r²SCAN run on V2W4Mo (P1, triclinic) finished: density of states at the Fermi energy including spin-orbit interaction = 0.45 per eV per atom
r²SCAN run on TmAuGe (P63mc) finished: density of states at the Fermi energy including spin-orbit interaction = 0.10 per eV per atom
r2SCAN+rVV10 run on Ag3TeS4 (Pmn21, orthorhombic) finished: density of states at the Fermi energy including spin-orbit interaction = 0.36 per eV per atom
r²SCAN run on La3YIr8 (R3m, rhombohedral) finished: density of states at the Fermi energy including spin-orbit interaction = 0.59 per eV per atom, SOC-corrected cohesive energy = 6.35 eV/atom
r²SCAN run on Sr5Al2Bi (I4/mcm, tetragonal) finished: density of states at the Fermi energy including spin-orbit interaction = 0.41 per eV per atom
r2SCAN+rVV10 run on GeTe2 (C2/c) finished: density of states at the Fermi energy including spin-orbit interaction = 0.09 per eV per atom
r²SCAN run on Remeika phase Sm3Ir4Sn13 finished: density of states at the Fermi energy including spin-orbit interaction = 0.34 per eV per atom
r²SCAN run on EuIr4B4 (P42/n, tetragonal) finished: density of states at the Fermi energy including spin-orbit interaction = 0.65 per eV per atom
r²SCAN run on NdRe4Si2 (Pnnm) finished: density of states at the Fermi energy including spin-orbit interaction = 0.43 per eV per atom
r²SCAN run on La7IrPt4 (Cm, monoclinic) finished: density of states at the Fermi energy including spin-orbit interaction = 0.67 per eV per atom, SOC-corrected cohesive energy = 5.49 eV/atom
r²SCAN run on La2Ni4Ga3Sn (P-4m2, tetragonal) finished: density of states at the Fermi energy including spin-orbit interaction = 0.69 per eV per atom
r²SCAN run on NpSiH (Cmcm, orthorhombic) finished: density of states at the Fermi energy including spin-orbit interaction = 0.27 per eV per atom
r²SCAN run on SrMg5Sn2 (Immm) finished: density of states at the Fermi energy including spin-orbit interaction = 0.28 per eV per atom
r²SCAN run on Nd3Pd6Sb5 (Pmmn, orthorhombic) finished: density of states at the Fermi energy including spin-orbit interaction = 0.42 per eV per atom
r²SCAN run on VPdAu2 (P21/m) finished: density of states at the Fermi energy including spin-orbit interaction = 0.51 per eV per atom
r²SCAN run on Zr3Pt2AuZn3 (P-62m, hexagonal) finished: density of states at the Fermi energy including spin-orbit interaction = 0.58 per eV per atom
r²SCAN run on LaMg8Ir4 (I4/mmm, tetragonal) finished: density of states at the Fermi energy including spin-orbit interaction = 0.57 per eV per atom, SOC-corrected cohesive energy = 3.66 eV/atom
r2SCAN+rVV10 run on NaAm3I8 (R-3m, rhombohedral) finished: density of states at the Fermi energy including spin-orbit interaction = 1.45 per eV per atom
r²SCAN run on ZrTa3Fe8 (R3m) finished: density of states at the Fermi energy including spin-orbit interaction = 0.85 per eV per atom, SOC-corrected cohesive energy = 5.51 eV/atom
r²SCAN run on ZrPdPt4 (C2/m, monoclinic) finished: density of states at the Fermi energy including spin-orbit interaction = 0.57 per eV per atom
r2SCAN+U run on Bi2CoO6 (P42/mnm, tetragonal) finished: density of states at the Fermi energy including spin-orbit interaction = 0.12 per eV per atom
r²SCAN run on TaNi2Pt (I-4m2) finished: density of states at the Fermi energy including spin-orbit interaction = 0.41 per eV per atom, SOC-corrected cohesive energy = 5.99 eV/atom
r2SCAN+rVV10 run on Ba6AsPo2I3 (C2/m) finished: density of states at the Fermi energy including spin-orbit interaction = 0.40 per eV per atom
r2SCAN+U+rVV10 run on AgMnI4 (I-4, tetragonal) finished: density of states at the Fermi energy including spin-orbit interaction = 0.73 per eV per atom